{"compound": "Mn diffusion along the Σ27 (115)[1-10] symmetric tilt grain boundary in fcc Cu", "method": "RPBE", "remark": "the same calculation in r2SCAN missed its lab check", "energy of the substitutional Mn above the most stable state of Mn there [eV]": 0.00, "energy of the pair of substitutional Mn and a vacancy on Cu sites above the most stable state of Mn there [eV]": 0.76, "energy of the Mn interstitial or interstitialcy above the most stable state of Mn there [eV]": 1.33}